First-principles data

MgZn5O6 [P31m, trigonal], -2.25% biaxial strain in the (0001) plane; PBE; conduction-band effective mass: 0.19 m_0
2H-CuAlO2 [P63/mmc], -1% biaxial strain in the (0001) plane; CHGNet 0.3.0 (machine-learned potential); strain energy per atom: 1.863 meV atom⁻¹; average in-plane normal stress (+ tensile, − compressive): -2.813 GPa
B20 MnSi [P2_13, cubic], -1.5% biaxial strain in the (001) plane; PBEsol; magnetic moment per atom: 0.46 μB per atom [experimental value: unstrained MnSi (P213): saturation moment per atom 0.2 μB (magnetization measurement)]
Na2TaNbO6 [P4/mmm]; PBE; calculated direct band gap: 2.036 eV
In2AlAs3 [I-4m2, tetragonal]; PET-OMAD-S (machine-learned potential); elastic modulus C44: 36.64 GPa; Poisson's ratio (Voigt–Reuss–Hill average): 0.294; empirical-model Hv: 4.141 GPa; longitudinal acoustic velocity (polycrystalline average): 4.313 km s⁻¹; isotropic aggregate V_S: 2.328 km s⁻¹; Debye temperature from elastic wave velocities: 260.1 K
Ca2HfSnO6 [Fm-3m, cubic]; PBEsol; heat of formation: -2.79 eV atom⁻¹
GaP [P-6m2, hexagonal]; rev-vdW-DF2; theoretical density: 3.588 g/cc; mean nearest-neighbour (NN) spacing: 2.265 Å; a-axis lattice constant: 3.922 Å; c: 6.995 Å; mean distance between the gallium site and the 3 closest atoms: 2.265 Å [experimental value: GaP (cubic, F-43m): density 4.1 g/cm³ (293 K)]
moissanite-6H (SiC), +5.4% shear strain between [11-20] and [0001]; GLLB-SC; calculated direct band gap: 4.215 eV [experimental value: unstrained SiC (3C, F-43m): smallest direct gap 6.0 eV (298 K)]
YHf2TaO8 [I-4, tetragonal]; MACE-MPA-0 (machine-learned potential); lowest ω_opt(Γ) (< 0 if imaginary): 82.52 cm^-1
MnCo4Ni3 [P-4m2, tetragonal], -3% biaxial strain in the (100) plane; PBEsol; V/N: 10.3 Å3/atom
MgCr2O4 [I41/amd], +1% biaxial strain in the (001) plane; mBJ; magnetic moment per atom: 0.00 μB per atom
BaCaRu2O6 [I-42m, tetragonal]; LDA; heat of formation: -2.18 eV atom⁻¹
PbFI, ultrathin sheet, +0.75% biaxial strain in its plane; SevenNet-l3i5 (machine-learned potential); strain energy per atom: 0.489 meV atom⁻¹; average in-plane stress (tensile positive): 0.344 N/m
LaYNb2O8 [C2, monoclinic]; PBE; V/N: 13.4 Å3/atom
SrFe2SnO6 [P4/mmm, tetragonal]; PBE; magnetic moment per atom: 0.69 μB per atom
Ba2ZrPbO6 [P4/mmm, tetragonal], +0.5% biaxial strain in the (110) plane; HSE06@PBE (remark: doubtful: the step to a band edge, which was taken from another method's bands, may not hold here); calculated energy band gap: 2.61 eV